First-principles data

Formula, Case, Functional, Remark, Result
gaseous GaMe2(OH), name: hydroxodimethylgallium, ωB97M-V//ωB97X-D3(BJ), -, cation energy change on optimisation from the neutral molecule's geometry -0.79 eV
gaseous MoF2Cl2, name: dichlorodifluoromolybdenum, ωB97M-V//ωB97X-D3(BJ), -, cation energy change on optimisation from the neutral molecule's geometry -0.38 eV; change in anion energy upon geometry optimization from the neutral structure -1.09 eV
gaseous TaCl4(NHtBu), name: (tert-butylamido)tetrachlorotantalum, ωB97M-V//ωB97X-D3(BJ), the ion is at best metastable, cation energy change on optimisation from the neutral molecule's geometry -1.22 eV
gaseous SnCl2Br2, name: dibromodichlorotin, ωB97M-V//ωB97X-D3(BJ), -, cation energy change on optimisation from the neutral molecule's geometry -0.79 eV; change in anion energy upon geometry optimization from the neutral structure -1.11 eV
gaseous YCl2(OiPr), name: dichloro(isopropoxo)yttrium, ωB97M-V//ωB97X-D3(BJ), -, cation energy change on optimisation from the neutral molecule's geometry -0.77 eV; change in anion energy upon geometry optimization from the neutral structure -0.15 eV
gaseous GeH3Ph, name: phenylgermane, ωB97M-V//ωB97X-D3(BJ), -, cation energy change on optimisation from the neutral molecule's geometry -0.18 eV
gaseous Ge(OMe)4, name: tetramethoxygermane, ωB97M-V//ωB97X-D3(BJ), -, cation energy change on optimisation from the neutral molecule's geometry -0.80 eV
gaseous ZnFCl, name: chlorofluorozinc, ωB97M-V//ωB97X-D3(BJ), -, cation energy change on optimisation from the neutral molecule's geometry -0.14 eV; change in anion energy upon geometry optimization from the neutral structure -0.79 eV
gaseous MoH2F4, name: tetrafluorodihydridomolybdenum, ωB97M-V//ωB97X-D3(BJ), -, positive-ion energy change on relaxing from the neutral's geometry (ion undergoes rearrangement) -3.91 eV; change in anion energy upon geometry optimization from the neutral structure -0.55 eV
gaseous MoO2FCl, name: chlorofluorodioxomolybdenum, ωB97M-V//ωB97X-D3(BJ), -, cation energy change on optimisation from the neutral molecule's geometry -0.35 eV; change in anion energy upon geometry optimization from the neutral structure -0.78 eV
gaseous Rh(CO)(CNMe), name: carbonyl(methyl isocyanide)rhodium, ωB97M-V//ωB97X-D3(BJ), a ground state's spin is unsure, cation energy change on optimisation from the neutral molecule's geometry -0.10 eV
gaseous GaCl2, name: gallium dichloride, ωB97M-V//ωB97X-D3(BJ), -, cation energy change on optimisation from the neutral molecule's geometry -1.22 eV; change in anion energy upon geometry optimization from the neutral structure -0.66 eV
gaseous SiMe2F, name: fluorodimethylsilicon, ωB97M-V//ωB97X-D3(BJ), -, cation energy change on optimisation from the neutral molecule's geometry -1.18 eV; change in anion energy upon geometry optimization from the neutral structure -0.60 eV
gaseous Co(C2H4)2, name: bis(ethylene)cobalt, ωB97M-V//ωB97X-D3(BJ), spin-contaminated, cation energy change on optimisation from the neutral molecule's geometry -0.29 eV
gaseous NbOF3, name: trifluorooxoniobium, ωB97M-V//ωB97X-D3(BJ), -, cation energy change on optimisation from the neutral molecule's geometry -0.96 eV; change in anion energy upon geometry optimization from the neutral structure -1.02 eV
gaseous Ge(SiH3)4, name: tetrakis(silyl)germane, ωB97M-V//ωB97X-D3(BJ), -, cation energy change on optimisation from the neutral molecule's geometry -0.93 eV